{"formula": "(001) surface of tetragonal (P42/nmc) ZrO2", "case": "indexed on the primitive cell, with water at a chemical potential of -1.5 eV from a free molecule's energy at 0 K, lowest termination found", "xc": "r2SCAN+rVV10", "remark": "not checked against measurements", "surface energy [J/m²]": 1.65, "water coverage [H2O per nm²]": 0}
{"formula": "(011)-oriented surface of P21/c monoclinic Hf0.5Zr0.5O2", "case": "bare, lowest termination found", "xc": "r2SCAN+rVV10", "remark": "not checked against measurements", "surface energy [J/m²]": 1.89}
{"formula": "(110)-oriented surface of P21/c monoclinic HfO2", "case": "with water at a chemical potential of -1.5 eV from a free molecule's energy at 0 K, lowest termination found", "xc": "r2SCAN+rVV10", "remark": "this method missed its lab check", "surface energy [J/m²]": 1.58}
{"formula": "(100) surface of brookite (Pbca) TiO2", "case": "long axis a, with water at a chemical potential of -1.5 eV from a free molecule's energy at 0 K, lowest termination found", "xc": "r2SCAN+rVV10", "remark": "not checked against measurements", "surface energy [J/m²]": 1.37, "water coverage [H2O per nm²]": 0}